{"compound": "hydrogen interstitial (H_i) in amorphous SnO2", "system": "156-atom sample no. 2, Fermi level at the conduction band minimum, against ½H2", "method": "HISS", "remark": "a learned potential made the glass; not checked against measurements; includes a lasting rearrangement of the glass", "formation energy at the most stable site (charge -1, as a hydroxyl beside two trapped electrons) [eV]": -1.00}